compound  symmetry  case  theory  remark  emission width at 0 K (hole capture at charge -2) [eV]
monoclinic HfO2  P2_1/c, monoclinic  cobalt atom occupying a hafnium lattice site, M_tot = 4 μ_B at q = -1, M_tot = 3 μ_B at q = -2  HSE06  the host also self-traps holes; such values missed their lab check  0.51